DFT results

With r2SCAN-L, we obtain for hexagonal Nb6FeBi2 in P-62m an average DOS within approximately ±0.2 eV of the Fermi level of 0.802 states/eV per atom.

Calculations on hexagonal Nb2MoS4Se2 in P-6m2 with r2SCAN+rVV10 yield an average DOS within approximately ±0.2 eV of the Fermi level of 0.658 states/eV per atom.